DFT results

Rb2CuAuI4Br2 in Fmmm
functional: TPSS
remark: doubtful: it includes the strain energy of another functional's geometry
ΔH_mix relative to Rb2CuAuI6 (I4/mmm) and Rb2CuAuBr6 (I4/mmm): 14.18 meV/atom